Task: estimate the PBE result for a neutral vacant Sc site (Va_Sc) (site 1 of 3) in orthorhombic Sc3InAlN5 (Imm2) (periodic cell with 30 atoms).
Answer: mean outward shift of the defect site's first shell of neighbours 0.175 Å and largest shift of a host atom 0.196 Å

Task: estimate the PBEsol result for a neutral vacant O site (Va_O) (4-fold site) in orthorhombic Cd2SnO4 (Pbam) (periodic cell with 28 atoms).
Answer: mean outward shift of the defect site's first shell of neighbours -0.034 Å and largest shift of a host atom 0.135 Å

Task: estimate the PBEsol result for a neutral Ni vacancy in LaNi2Ge2 (I4/mmm) (25-atom cell).
Answer: mean outward shift of the defect site's first shell of neighbours -0.069 Å and largest shift of a host atom 0.107 Å

Task: estimate the PBE result for neutral Rb on the Au site (Rb_Au) in rhombohedral Rb3AuO2 (R-3c) (periodic cell with 24 atoms).
Answer: mean outward shift of the defect site's first shell of neighbours 0.178 Å and largest shift of a host atom 0.676 Å